Compound & System & Method & Remark & min. d(H–Rh), adsorbate H to surface Rh [Å] \\
\hline
H$_{2}$ on unpassivated, bare Rh(111) & adsorbed as the whole molecule, 1.01 per square nanometre & rev-vdW-DF2 & partly dissociated, with a bond stretched by over 18%; at best metastable, as a reacted form is lower in r2SCAN+rVV10 & 1.67 \\